crystal & space group & system & method & remark & result \\
\hline
CeNiGa & Pnma & (101) surface & RPBE & on (101), with the saddle 0.02 eV below the gas & RPBE energy barrier for dissociative chemisorption of N$_{2}$(g) 0.00 eV \\
MgRu$_{2}$Sb(110) surface & Fm-3m & - & RPBE & on (110), nearest to Ru & RPBE energy barrier for dissociative chemisorption of N$_{2}$(g) 1.65 eV; ΔE‡(N$_{2}$* dissociation, RPBE) 2.25 eV; DFT-RPBE transition state energy for dissociative chemisorption of N$_{2}$ 1.65 eV; final-state energy E$_{FS}$ for N$_{2}$ dissociation (adjacent fragments, RPBE) 1.00 eV \\